DFT results

crystal & space group & functional & result \\
\hline
PaPtSn & #216 & DFT-PBEsol & formation energy -0.7 eV/atom \\
CsAsF₄ & #4 & DFT-HSE06 & calculated electronic band gap 6.2 eV \\
Mg(ClO2)2 & C2/m & r²SCAN+rVV10 & ρ 2.78 g/cc; energy relative to the most stable decomposition products 242 meV/atom; cohesive energy E_c 3.01 eV/atom \\
IrSbTe & P213 & DFT-r2SCAN & volume per atom 22 A^3/atom \\
MnVTe₂ & #166 & r²SCAN+rVV10 & maximum eigenvalue of the hole effective-mass tensor 1.19 m_e; energy separation between the highest and second-highest valence bands at the VBM k-point 0.29 eV; smallest splitting between the lowest and next conduction bands near the conduction band minimum 0.80 eV; closest approach in energy of the top valence band to the next lower band around the VBM 0.19 eV \\
La₄Bi₃Te & #221 & DFT-r2SCAN & Allen-Dynes logarithmic average frequency ω_ln calculated with the r2SCAN functional 11.2 meV; λ_ep⟨(ħω)²⟩ with the r²SCAN functional 27 meV² \\
Hg₆(PF₆)Te₄F₃ & #1 & DFT-r2SCAN & formation energy -1.5 eV/atom \\
BaCu & P63/mmc & r²SCAN+rVV10 & ρ 4.79 g/cc; energy relative to the most stable decomposition products -14 meV/atom; cohesive energy E_c 3.20 eV/atom; electronic DOS g(E_F) 0.51 per eV per atom \\